Simulation summary

| Crystal | Symmetry | Method | Result |
|---|---|---|---|
| tetragonal CoGaRhS<sub>4</sub> | P4<sub>1</sub>22 | HSE06 hybrid DFT | computed E<sub>g</sub> 0.73 eV |
| triclinic Ag<sub>6</sub>Ga<sub>2</sub>In | P-1 | r2SCAN meta-GGA | ratio of absorption cross-section to particle volume for a small sphere suspended in water at wavelengths of 400 to 700 nm 13 μm²/μm³; ratio of absorption cross-section to particle volume for a small sphere suspended in water at wavelengths of 700 to 1350 nm 2.9 μm²/μm³ |
| rhombohedral BiEu<sub>3</sub>Hf<sub>4</sub>O<sub>14</sub> | R-3m | r2SCAN meta-GGA | magnitude of m<sub>s</sub>(Eu) with SOC 5.96 μ_B; total m<sub>s</sub> (with SOC) 17.93 μB per formula unit |
| BaZrS3 | P63/mmc | r2SCAN+rVV10 shifted to the HSE06 gap | refractive index at 589 nm (E ⊥ c) 2.53; c-axis refractive index at 589 nm 1.83 |
| orthorhombic Ga<sub>2</sub>In | Imma | r2SCAN meta-GGA | interband ε<sub>2</sub> at 3 eV 8.0; interband ε<sub>2</sub> at 5 eV 1.9 |
| trigonal Ba<sub>3</sub>Bi<sub>2</sub>O<sub>9</sub>Y | P-3m1 | r2SCAN meta-GGA | R at λ = 450 nm 18 %; R at λ = 550 nm 15 %; R at λ = 633 nm 13 %; R at λ = 650 nm 13 % |
| tetragonal Au<sub>3</sub>La<sub>4</sub>Ru | P4/mmm | r2SCAN meta-GGA | d<sub>NN</sub>(La–Ru) 3.11 Å; d<sub>NN</sub>(La–Au) 3.23 Å |
| triclinic C<sub>12</sub>H<sub>9</sub>F<sub>3</sub>N<sub>2</sub>Si | P-1 | r2SCAN+rVV10 | average volume per atom 9.9 A^3/atom |
| tetragonal Al<sub>2</sub>NbNi<sub>9</sub> | P4/mmm | r2SCAN meta-GGA | mean Bader charge on niobium atoms 1.28 e; mean Bader charge on nickel atoms -0.59 e; mean Bader charge on aluminum atoms 2.00 e |
| C8H9CuF8N4Sb | P4/nmm | r2SCAN+rVV10 | compression modulus 38 GPa |
| monoclinic Bi<sub>2</sub>SbSe<sub>3</sub>Y<sub>6</sub> | C2/m | r2SCAN+rVV10 | ρλ along the worst axis 24.3 ×10⁻¹⁶ Ω m² |
| hexagonal AuBa<sub>2</sub>Sn<sub>2</sub>Zn | P-6m2 | r2SCAN meta-GGA | compression modulus 43 GPa |
| monoclinic FGaO<sub>6</sub>P<sub>2</sub> | C2/c | HSE06 hybrid DFT | computed minimum direct band gap 7.09 eV; computed E<sub>g</sub>^SOC 6.90 eV |
| BaN2 | I4/mmm | HSE06 hybrid DFT | maximum absolute local magnetic moment on N (atomic-sphere integration) 0.26 μ_B |
| rhombohedral LaMg<sub>6</sub>Y | R-3m | r2SCAN meta-GGA | average volume per atom 25.4 A^3/atom |
| rhombohedral CPbTh<sub>2</sub> | R-3m | r2SCAN meta-GGA | ratio of absorption cross-section to particle volume for a small sphere suspended in water at wavelengths of 400 to 700 nm 16 μm²/μm³; ratio of absorption cross-section to particle volume for a small sphere suspended in water at wavelengths of 700 to 1350 nm 5.4 μm²/μm³ |
| tetragonal Al<sub>2</sub>Ir<sub>2</sub>La | I4/mmm | r2SCAN meta-GGA | compression modulus 120 GPa |
| tetragonal Ca<sub>2</sub>Ga<sub>3</sub>Rh<sub>4</sub>Zn | P-4m2 | r2SCAN meta-GGA | mean Bader charge on calcium atoms 1.44 e; mean Bader charge on rhodium atoms -0.95 e; mean Bader charge on zinc atoms 0.19 e; mean Bader charge on gallium atoms 0.25 e |
| rhombohedral GeTa<sub>2</sub>V<sub>3</sub> | R-3m | r2SCAN meta-GGA | Ge 4p orbital occupancy per atom 3.1; centre of gravity of the occupied Ge 4p states with respect to the Fermi energy -3.87 eV |
| monoclinic AuBaLiS<sub>2</sub> | P2/c | r2SCAN+rVV10 | average Bader volume of Li 3.9 Å³; average Bader volume of Ba 26.6 Å³; average Bader volume of Au 28.8 Å³; average Bader volume of S 30.8 Å³ |
| orthorhombic InPd<sub>6</sub>Zn<sub>5</sub> | Cmmm | r2SCAN meta-GGA | E<sub>f</sub> -0.57 eV per atom |
| orthorhombic Ga<sub>2</sub>PdPt<sub>3</sub> | Pmc2<sub>1</sub> | r2SCAN meta-GGA | E<sub>f</sub> -0.61 eV per atom |
| orthorhombic Hf<sub>6</sub>ScZr | Amm2 | r2SCAN meta-GGA | interband ε<sub>2</sub> at 0.5 eV 28; interband ε<sub>2</sub> at 0.75 eV 38; interband ε<sub>2</sub> at 1 eV 45; interband ε<sub>2</sub> at 1.25 eV 30; interband ε<sub>2</sub> at 1.5 eV 25; interband ε<sub>2</sub> at 2 eV 23 |
| orthorhombic CoY<sub>2</sub>Zr | Pnma | r2SCAN meta-GGA | mean Bader charge on yttrium atoms 1.22 e; mean Bader charge on zirconium atoms 0.04 e; mean Bader charge on cobalt atoms -2.47 e |
| Ca2LaMoO6 | P21/c | r2SCAN+U | La quadrupolar coupling magnitude 67.4 MHz; highest-frequency La NQR line 13.9 MHz; zz component of the Mo electric-field-gradient tensor in its principal axis system 4.90 ×10²¹ V/m²; asymmetry parameter of the electric field gradient at Mo 0.77; Mo quadrupolar coupling magnitude 2.61 MHz; highest-frequency Mo NQR line 0.716 MHz |
| cubic AgPSc<sub>4</sub> | F-43m | r2SCAN meta-GGA | Sc 3d orbital occupancy per atom 1.9; centre of gravity of the occupied Sc 3d states with respect to the Fermi energy -1.55 eV; Ag 4d orbital occupancy per atom 9.7; centre of gravity of the occupied Ag 4d states with respect to the Fermi energy -5.17 eV; P 3p orbital occupancy per atom 4.1; centre of gravity of the occupied P 3p states with respect to the Fermi energy -3.86 eV |
| tetragonal LaMg<sub>2</sub>Sn<sub>2</sub> | I4/mmm | r2SCAN meta-GGA | ρλ along the worst axis 25.8 ×10⁻¹⁶ Ω m² |
| LaNi2Al | R-3m | r2SCAN meta-GGA | ε<sub>1</sub> at 633 nm -5.5; imaginary part of the dielectric function at 633 nm 17 |
| BaPtSn4 | Cmcm | r2SCAN meta-GGA | average Bader volume of Ba 26.6 Å³; average Bader volume of Pt 25.6 Å³; average Bader volume of Sn 27.1 Å³ |
| Hf2Zr2Co2In5 | P2/m | r2SCAN meta-GGA | magnitude of m<sub>s</sub>(Co) with SOC 0.97 μ_B |
| hexagonal Ca<sub>3</sub>IrN<sub>3</sub> | P6<sub>3</sub>/m | r2SCAN meta-GGA | N quadrupolar coupling magnitude 2.37 MHz; highest-frequency N NQR line 1.87 MHz |
| tetragonal Al<sub>2</sub>Pd<sub>5</sub>Y | I4/mmm | r2SCAN meta-GGA | mean Bader charge on yttrium atoms 1.75 e; mean Bader charge on palladium atoms -1.13 e; mean Bader charge on aluminum atoms 1.95 e |